Simulation summary

[vdW-DF-cx] Cu2SnCl6 (R-3): atomic volume = 22.3 Å³/atom
[r2SCANh] ordered In0.25Al0.75Sb0.75As0.25 (P1): theoretical VBM–CBM gap = 1.51 eV
[HISS+SOC] Rb2PtTe2 (Immm), (100) surface, 4.0 Å film: ionization potential = 4.21 eV
[HSE06] Co3Ga4 (C2/m): density of electronic states g(E) within roughly 0.4 eV on either side of the Fermi level = 0.466 states/eV per atom
[HSE06] ordered Ge0.5Si2.5N4 (I-4): theoretical widest band gap in the vicinity of the Fermi level = 5.253 eV, theoretical HOMO-LUMO energy gap ΔEHL = 5.253 eV
[BLYP+U] GdPd2Si2 (Fmmm): density of electronic states g(E) within roughly 0.4 eV on either side of the Fermi level = 0.503 states/eV per atom, spin polarization around the Fermi energy = -4.69 %, max. atomic spin moment ms = 6.900 μB
[PBEsol] PdNi4Cu3 (P2/c), Zn on the Cu site (site 1 of 2), site fraction 1/12: substitutional energy = -0.66 eV
[r2SCAN+rVV10] Ti6CoGa2 (P-62m), Mn substituting for Ti (14-fold site), 16.7% Mn (remark: doubtful: a missing or small moment may come from starting with too little spin, or none): density of electronic states g(E) within roughly 0.4 eV on either side of the Fermi level = 0.894 states/eV per atom